Calculated properties

| compound | space group | system | functional | result |
|---|---|---|---|---|
| Cs2IBr | Fm-3m | - | WC | GH 7.43 GPa; isotropic Young's modulus in the Voigt–Reuss–Hill (VRH) scheme 19.14 GPa; elastic constant C11 29.29 GPa; elastic constant C12 7.88 GPa; elastic constant C44 5.80 GPa |
| AlCu | P-6m2 | - | LDA (VWN) | D(E) averaged from about 0.2 eV below to about 0.2 eV above EF 0.242 states/eV per atom; ⟨vF⟩ 8.529 10⁵ m/s |
| BeGeP2 | R3m | - | LDA | V/N 16.9 Å³/atom |
| Sr2ScNbO6 | I4/m | uniaxial strain ε = -1.5% along [100] | r2SCANh | theoretical lowest direct band-gap energy E_dir 4.371 eV |